Calculated properties

## HfSiO4 (space group I41/amd), vacancy of O next to a vacancy of Si
HSE results
remark: the host may rearrange around v_O–v_Si(+1); v_O–v_Si can rearrange into a lower defect; v_Si can rearrange into a lower defect
Eb (positive = bound) for (V_O-V_Si)⁺¹ from V_O⁺² + V_Si⁻¹: 4.38 eV

## ordered Ge₀.₃₁₂₅Si₀.₆₈₇₅(0 1 0) (space group P1), top layer Ge, then Ge, Si and Si, from the bulk band edges
HSE results
EA: 3.78 eV

## NiV₄S₈(0 0 1) (space group C2/m), top layer 2 S, then V, from the bulk band edges
r²SCAN results
EA: 5.54 eV

## Pt₂AuAl(1 0 1) (space group P4/mmm), top layer Au, then Pt and, on the other side, top layer Pt, then Al
r²SCAN results
mean surface energy γ: 1.60 J/m2
half the trace of the mean surface stress tensor (tensile positive): 2.2 N/m

## ordered ZnSnSb₀.₅As₁.₅(0 0 1) (space group C2), top layer half a plane of Sb, then Zn, from the bulk band edges
HSE results
ionization potential (IP): 4.66 eV

## Ba₃ZnTa₂O₉(101̄1) (space group P3̄m1), top layer half a plane of ZnO₂, then BaO
r²SCAN results
surface energy σ: 1.19 J/m2

## 4H-SiC (space group P63mc), B on C's site next to interstitial H
HSE results
metastable double acceptor level (-1/-2) above Ev: 2.30 eV
metastable double acceptor level (-1/-2) below Ec: 0.85 eV

## Sc0.5Mn0.5B2 (space group P6/mmm), random alloy
r²SCAN results
mean first-shell distance R for Sc–B pairs: 2.45 Å
mean first-shell distance R for Mn–B pairs: 2.42 Å

## ordered Mg₀.₂Zn₀.₈S (space group P3m1), zinc self-interstitial (Znᵢ)
r2SCAN with HSE06 band edges results
remark: further charges may be stable
unpaired electron number in the q = +2 state: 0.00
unpaired electron number in the q = +1 state: 1
unpaired electron number in the q = 0 state: 0.00

## LaYV₂O₈(1 1 0) (space group I4̄m2), top layer 2 O, then YV, from the bulk band edges
r²SCAN results
ionization potential (IP): 8.23 eV

## Ag₃PO₄ (space group P4̄3n)
r²SCAN results
formation energy relative to the convex hull: 12 meV/atom
E_coh per atom: 4.14 eV/atom
mass per unit volume: 6.37 g/cm^3
observed: density = 6.37 g/cm³ (cubic, 298 K)

## pyrite-type RuO₂(1 1 1), top layer 3 O, then O
r²SCAN results
scalar surface stress ½ Tr f (positive if tensile): 1.3 N/m

## ZnSc2S4 (space group Fd-3m), Zn vacancy, in the growth that favours it most
r2SCAN with HSE06 band edges results
E_form (EF at midgap): 1.49 eV

## MgSnN₂ (space group Pna2₁), aluminum on the tin site (Al_Sn)
r2SCAN with HSE06 band edges results
remark: further charges may be stable
full width at half maximum of the emission band at 300 K for electron capture at charge 0: 0.44 eV

## wurtzite GaN (space group P63mc), In on Ga's site next to interstitial H
r²SCAN results
transition level (+1/-1) above Ev: 2.21 eV

## clinopyroxene MgGeO3 (space group C2/c), (001) surface, ending in O over 2 O, from the bulk band edges
r²SCAN results
EA: 3.99 eV